Task: estimate the r²SCAN + SOC result for holes in CaBi2O6 (P-31m, #162) (remark: The holes are so heavy that they may hop rather than move in bands, which the calculation assumes).
Answer: Seebeck coefficient at 900 K (doping 1e+18 per cm³) 892 μV/K, Seebeck coefficient at 900 K (doping 1e+19 per cm³) 698 μV/K, Seebeck coefficient at 900 K (doping 1e+20 per cm³) 499 μV/K and Seebeck coefficient at 900 K (doping 1e+21 per cm³) 302 μV/K